| Formula | Case | Functional | Eckart tunneling factor at the highest transition state (100 °C) | Eckart tunneling factor at the highest transition state (200 °C) | Eckart tunneling factor at the highest transition state (300 °C) | Eckart tunneling factor at the highest transition state (400 °C) |
|---|---|---|---|---|---|---|
| gas-phase reaction TaCl2F3 + HCl → TaCl3F2 + HF | - | ωB97M-V//ωB97X-D3(BJ) | 1 | 1 | 1 | 1 |
| the gas-phase ligand exchange TaH2(CH3)Cl2 + SiH4 → TaH3Cl2 + SiH3CH3 | - | ωB97M-V//ωB97X-D3(BJ) | 1 | 1 | 1 | 1 |
| the gas-phase ligand exchange Al(C2H5)2Cl + Zn(C2H5)2 → Al(C2H5)3 + Zn(C2H5)Cl | - | ωB97M-V//ωB97X-D3(BJ) | 1 | 1 | 1 | 1 |
| gas-phase ligand exchange MoHCp(CO)3 + AlCl3 → MoCpCl(CO)3 + AlHCl2 | - | ωB97M-V//ωB97X-D3(BJ) | 1 | 1 | 1 | 1 |
| gas-phase protolysis Sc(Me-amd)3 + CH3OH → Sc(Me-amd)2(CH3O) + HMe-amd | HMe-amd: N,N'-dimethylacetamidine, Me-amd: N,N'-dimethylacetamidinate | ωB97M-V//ωB97X-D3(BJ) | 1 | 1 | 1 | 1 |